DFT results

1. calcite-type LuBO3: PET-OMat-S (machine-learned potential) elastic stiffness constant C44 67.15 GPa, VRH Poisson's ratio 0.303, longitudinal acoustic velocity (polycrystalline average) 5.915 km/s, transverse acoustic velocity vT in polycrystalline form 3.146 km/s, Debye temperature from elastic constants 466.0 K
2. Ga2InAs2Sb (space group I-4m2): PET-OMAD-S (machine-learned potential) elastic stiffness constant C44 37.65 GPa, VRH Poisson's ratio 0.278, empirically estimated Vickers hardness 4.265 GPa, longitudinal acoustic velocity (polycrystalline average) 4.086 km/s, transverse acoustic velocity vT in polycrystalline form 2.265 km/s, Debye temperature from elastic constants 252.2 K